DFT results

Y2O3 (space group Pbcn); DFT (PBEsol); total energy with respect to the Ia-3 structure: 64.57 meV per atom